At the RPBE on r2SCAN+rVV10 geometries level, one iron atom on an unsupported 1T-SnS2 monolayer with two sulfur vacancies, one on each side, at the closest possible distance (remark: the same calculation in r2SCAN+rVV10 missed its lab check; a lower state that displaces an atom of the sheet isn't counted) shows an energy at the most stable site relative to an adatom on the pristine sheet of -0.53 eV.

According to RPBE-D3(0) on r2SCAN+rVV10 geometries, atomic fluorine (one atom) on free-standing single-layer graphene with one V_C defect (remark: r2SCAN+rVV10 missed the one such barrier measured; partly strain, at r2SCAN+rVV10's lattice constant) has an energy relative to an adatom on the pristine sheet, at the transition state for passing through of 0.22 eV.

According to rev-vdW-DF2 on r2SCAN+rVV10 geometries, one Cr atom on free-standing monolayer h-BN with a single B vacancy, at 2% biaxial tension (remark: the same calculation in r2SCAN+rVV10 missed its lab check) has an energy at the most stable site relative to an adatom on the pristine sheet of -9.19 eV and a transition-state energy for passing through the sheet, relative to an adatom on the pristine sheet of -8.09 eV.